DFT results

Crystal; System; Theory; Remark; Result
dissociation of adsorbed SiHCl2 into adsorbed SiHCl and Cl on Mo(110); -; harmonic transition-state theory on rev-vdW-DF2; "this method missed its lab check on barriers; the saddle is mainly another motion than the bond's breaking"; "log10(kf/s⁻¹) at 200 °C 12.3; log10(kf/s⁻¹) at 300 °C 12.3; log10(kf/s⁻¹) at 400 °C 12.3; log10 of the reverse rate constant in s⁻¹ at 300 °C, per site at unit coverages 2.5"
reaction Ru(dmpd)* + O* → Ru(CH3C(CH2)CHC(CH2)CH2)* + OH* on Ru(10-15); dmpd: 2,4-dimethylpentadienyl; harmonic transition-state theory on r2SCAN+rVV10//rev-vdW-DF2; the same calculation in rev-vdW-DF2 missed its lab check on barriers; "log10(kf/s⁻¹) at 200 °C, per site at unit coverages -5.3; log10(kf/s⁻¹) at 300 °C, per site at unit coverages -2.1; log10(kf/s⁻¹) at 400 °C, per site at unit coverages 0.1; log10 of the reverse rate constant in s⁻¹ at 300 °C, per site at unit coverages -1.0"
Al(N(CH3)2)3* + TiI4* → Al(N(CH3)2)3I* + TiI3* on the Al-terminated Al3Ti(110) surface; -; harmonic transition-state theory on r2SCAN+rVV10//rev-vdW-DF2; "the same calculation in rev-vdW-DF2 missed its lab check on barriers; may include the slab's own magnetism; close to its periodic image, so may depend on the cell's size; only an estimate, as no saddle converged"; "log10(kf/s⁻¹) at 200 °C, per site at unit coverages 0.6; log10(kf/s⁻¹) at 300 °C, per site at unit coverages 2.7; log10(kf/s⁻¹) at 400 °C, per site at unit coverages 4.2; log10 of the reverse rate constant in s⁻¹ at 300 °C, per site at unit coverages 7.6"
dissociation of adsorbed SiHF2 into adsorbed SiF2 and H on W(110); -; harmonic transition-state theory on rev-vdW-DF2; this method missed its lab check on barriers; "log10(kf/s⁻¹) at 200 °C 12.5; log10(kf/s⁻¹) at 300 °C 12.6; log10(kf/s⁻¹) at 400 °C 12.7; log10 of the reverse rate constant in s⁻¹ at 300 °C, per site at unit coverages 10.9"
reaction TiBr4* → TiBr3* + Br* on Si-terminated C54-TiSi2(111) precovered with 8.8 Br per nm²; A = 1.36 nm²; harmonic transition-state theory on optB88-vdW//rev-vdW-DF2; "the same calculation in rev-vdW-DF2 missed its lab check on clean surfaces' barriers; the surface itself rearranges; it may split as it lands; the layer has a lower arrangement that the search missed; the barrier may be too high, as the path starts above the reactants' lowest state; the layer rearranges into a higher form than its reference, and a lower one may exist; the search may have missed a lower arrangement of the layer; may include a further rebuilding of the surface; the layer is metastable; DFT didn't follow the whole path; may be too fast, as any rise to the separated fragments isn't counted"; "log10(kf/s⁻¹) at 200 °C -17.9; log10(kf/s⁻¹) at 300 °C -12.6; log10(kf/s⁻¹) at 400 °C -9.0"
TaF5* + H* -> TaF4* + HF* step on the Si-terminated TaSi2(10-12) slab; -; harmonic transition-state theory on rev-vdW-DF2; "this method missed its lab check on barriers; the barrier may be too low, as DFT didn't follow the whole path"; "log10(kf/s⁻¹) at 200 °C, per site at unit coverages -4.9; log10(kf/s⁻¹) at 300 °C, per site at unit coverages -1.8; log10(kf/s⁻¹) at 400 °C, per site at unit coverages 0.4; log10 of the reverse rate constant in s⁻¹ at 300 °C, per site at unit coverages 5.9"
cyclo[CH(SiH3)CHCHCHCH]* → cyclo[CH(SiH2)CHCHCHCH]* + H* on Co/Si-terminated CoSi2(110); -; harmonic transition-state theory on optB88-vdW//rev-vdW-DF2; "the same calculation in rev-vdW-DF2 missed its lab check on barriers; it probably has a faster way to split; DFT didn't follow the whole path"; "log10(kf/s⁻¹) at 200 °C 10.3; log10(kf/s⁻¹) at 300 °C 10.6; log10(kf/s⁻¹) at 400 °C 10.9; log10 of the reverse rate constant in s⁻¹ at 300 °C, per site at unit coverages 5.4; log10 of the reactive sticking probability at 300 °C 0.0"
elementary step Ta(NH2)Br2(ad) → TaBr2(ad) + NH2(ad) on ε-TaN(10-11) terminated by N atoms; -; harmonic transition-state theory on RPBE//rev-vdW-DF2; -; "log10(kf/s⁻¹) at 200 °C 6.0; log10(kf/s⁻¹) at 300 °C 7.2; log10(kf/s⁻¹) at 400 °C 8.0; log10 of the reverse rate constant in s⁻¹ at 300 °C, per site at unit coverages 4.4"
dissociation of CNH* into NH* and C* on Mo/N-terminated β-Mo2N(001); -; harmonic transition-state theory on RPBE//rev-vdW-DF2; "the program warned about an electronic state; the saddle has no imaginary mode on a rigid slab"; "log10(kf/s⁻¹) at 200 °C -1.6; log10(kf/s⁻¹) at 300 °C 0.9; log10(kf/s⁻¹) at 400 °C 2.7"
*IrF6 + *B → *IrF5 + *BF on Ir(111); -; harmonic transition-state theory on optB88-vdW//rev-vdW-DF2; "the same calculation in rev-vdW-DF2 missed its lab check on barriers; the saddle is only one stage's, and another may be higher; DFT didn't follow the whole path"; "log10(kf/s⁻¹) at 200 °C, per site at unit coverages 8.2; log10(kf/s⁻¹) at 300 °C, per site at unit coverages 8.9; log10(kf/s⁻¹) at 400 °C, per site at unit coverages 9.4; log10 of the reverse rate constant in s⁻¹ at 300 °C, per site at unit coverages -16.1"
the reaction Ti(CH3C(CH3)O)* → Ti* + CH3C(CH3)O* on Al-terminated γ-TiAl(110); -; harmonic transition-state theory on r2SCAN+rVV10//rev-vdW-DF2; "the same calculation in rev-vdW-DF2 missed its lab check on barriers; the energy of spin polarization is rev-vdW-DF2's; the slab's lower magnetic state isn't used"; "log10(kf/s⁻¹) at 200 °C -7.1; log10(kf/s⁻¹) at 300 °C -3.6; log10(kf/s⁻¹) at 400 °C -1.1; log10 of the reverse rate constant in s⁻¹ at 300 °C, per site at unit coverages 4.4"
*CHNH2 → *CHNH + *H on t-MoSi2(112) (tetragonal phase, Si-terminated); -; harmonic transition-state theory on r2SCAN+rVV10//rev-vdW-DF2; "the same calculation in rev-vdW-DF2 missed its lab check on barriers; the surface itself rearranges"; "log10(kf/s⁻¹) at 200 °C 3.3; log10(kf/s⁻¹) at 300 °C 4.9; log10(kf/s⁻¹) at 400 °C 6.0"